First-principles data

Task: estimate the DFT-r2SCAN result for a (211) slab of A15 V₃Ni.
Answer: work function 4.01 eV

Task: estimate the DFT-r2SCAN result for a (111) slab of Tb₂Co₂In (Cmmm).
Answer: work function 3.78 eV

Q: What does DFT-r2SCAN give for a (10-12) slab of ZrTi₂ (P6/mmm)?
A: The work function is 3.66 eV.

Task: estimate the DFT-r2SCAN result for a (100) slab of Ti₃Sn (Pm-3n).
Answer: work function 3.70 eV